Calculated properties

grossite (monocalcium dialuminate), Li$_{\mathrm{Ca}}$, in the growth that favours it most by r2SCAN with HSE06 band edges => formation energy for E$_{F}$ in the middle of the band gap 1.44 eV
2H-tungsten(IV) selenide (space group P6$_{3}$/mmc, no. 194), H$_{\mathrm{i}}$, in the growth that favours it most by r2SCAN+rVV10 with HSE06 band edges => formation energy for E$_{F}$ in the middle of the band gap 1.69 eV